Simulation summary

SrPb2Te3 (space group P-3m1, #164) by DFT (PBEsol) → volume 34.4 Å³ per atom
HfZr2PtSe8 (space group P2/m, #10) by SCAN+rVV10 → calculated smallest direct gap 0.757 eV
ScIn3N4 (space group P-43m) by PET-MAD-S 1.6 (machine-learned potential) → shear modulus (Hill average) 51.46 GPa, Young's modulus (Hill average) 137.0 GPa, elastic constant C11 171.3 GPa, elastic constant C12 117.1 GPa, elastic constant C44 78.90 GPa, Poisson's ratio (Hill average) 0.331
CuCr4AlSe8 (space group F-43m, #216), -2% uniaxial strain along [110] by PET-OMat-S (machine-learned potential) → energy relative to the unstrained cell 2.369 meV/atom, uniaxial stress, positive in tension -1.806 GPa